Sn6Te4Se (C2); r2SCAN (remark: doubtful: the cell and its end members may not have kept one structure); mixing enthalpy with respect to C2/m Sn6Se5 and C2/m Sn6Te5: -1.020 meV/atom
Sn6Te3Se2 (#12); MS0 (remark: doubtful: it includes the strain energy of another functional's geometry); mixing enthalpy with respect to C2/m Sn6Se5 and C2/m Sn6Te5: -8.381 meV/atom